First-principles data

Formula & Space group & Case & Theory & Remark & Total spin magnetic moment of the cell [Bohr magnetons] & Maximum local spin moment [Bohr magnetons] \\
\hline
SnS2 & No. 122 & Sn-site Sb, 1 out of 10 & SCAN+rVV10 & - & 1 & 0.136 \\
SnGe5Si8 & No. 8 & neutral vacant Si site (site 4 of 8), periodic cell with 42 atoms & DFT (LDA) & - & 0.008 & 0.001 \\
trigonal Bi2Cs3Br9 & - & Br-site S (next to 2 Bi), 1 out of 18 & DFT-PBEsol & - & 1.001 & 0.163 \\
K2Li2PbO4 & C2/m & neutral Li vacancy, 27-atom cell & DFT (LDA) & - & 1 & 0.418 \\
Sr3SiO5 & P4/ncc & H substituting for O (5-fold site), 1 in 20 & DFT (LDA) & doubtful: the moment doesn't fit the electron count, so bands are partly filled on this k-mesh & 0.773 & 0.048 \\
chalcopyrite GaCuTe2 & No. 122 & Cu-site Ru, 1 out of 10 & DFT-r2SCAN & - & 3 & 1.858 \\
Ga4InNAs4 & No. 8 & neutral As on the Ga site (site 4 of 4), periodic cell with 30 atoms & DFT-PBEsol & doubtful: the k-mesh, or the interpolation on it, may be too coarse & 0.218 & 0.021 \\
triclinic CaGe2O5 & - & Ge-site Ga (site 1 of 3), 1 out of 8 & DFT (LDA) & - & 1 & 0.298 \\
Ga3Se2S & No. 156 & Se-site P (site 4 of 4), 1 out of 12 & DFT (LDA) & doubtful & 0.000 & 0.000 \\
cinnabar-type HgO & - & Hg-site Co, 16.7% Co-doped & rVV10 & - & 3.03 & 2.463 \\
BiTa2K3O9 & No. 164 & Ta-site Hf, 1 out of 4 & mBEEF & doubtful: the moment doesn't fit the electron count, so bands are partly filled on this k-mesh & 0.542 & 0.064 \\
Ga5Al3P2As6 & Pm & neutral P vacancy (next to 2 Al and 2 Ga), 32-atom cell & DFT-HSE06 & doubtful & 0.000 & 0.000 \\